Calculated properties

Compound & Symmetry & Method & Mean interatomic distance between gold and its 9 nearest neighbouring atoms [Å] & Mean interatomic distance between silver and its 9 nearest neighbouring atoms [Å] \\
\hline
Sr3Ca3Pt3Ag2Au & C2 & r²SCAN & 3.079 & 3.099 \\